{"formula": "HgNa₂S₃SeSi", "sg": "Cm", "xc": "r2SCAN+D3(BJ)-ATM", "electron effective mass [m0]": 0.24}
{"formula": "Al₈N₅P₃", "sg": "P3m1", "case": "same cell size and shape as Ga₈N₅P₃", "xc": "HISS", "remark": "doubtful", "calculated Eg^dir [eV]": 0.325}